DFT results

Calculations on CaBiPO6 (P312) with GGA-PBEsol yield a calculated bandgap of 1.58 eV.
Calculations on CsInSe2 (C2/c) with HSE yield a calculated bandgap of 2.95 eV. Experimentally, CsInSe2 (phase not stated) has a band gap of 2.81 eV.
With HSE, we obtain for Y2Pt3Si (R-3m) a calculated bandgap of 0.00 eV.
Calculations on Ga5AlP4Sb2 (Pmm2) with GGA-PBEsol yield a calculated bandgap of 0.30 eV.